- gas-phase dissociative electron attachment e⁻ + Zr(allyl)Cl3 → Zr(allyl)Cl2 + Cl⁻: r2SCAN-D4//ωB97X-D3(BJ) (remark: not checked against measurements) 0 K thermochemical limit for the reaction 0.85 eV
- intermediate of the gas-phase ligand exchange Ru(C2H5)Cp(CO)2 + Al(CH3)3 → Ru(CH3)Cp(CO)2 + Al(C2H5)(CH3)2, spin multiplicity 1, containing both the breaking and the forming bonds: r2SCAN-D4//ωB97X-D3(BJ) (remark: not checked against measurements) relative enthalpy ΔH at 298 K (isolated reactants taken as zero) 100.4 kJ mol⁻¹
- C-type La2O3, Ge_La center, substitutional site 8a, coordination number 6 with O ligands, mean bond length at the site 2.45 Å: r2SCAN with HSE06 band edges (remark: this method missed its lab check) highest stable charge state 1 e, lowest value of q among the stable charge states -1 e
- gaseous CF4, name: carbon tetrafluoride: CCSD(T)//ωB97X-D3(BJ) vertical ionization energy 16.35 eV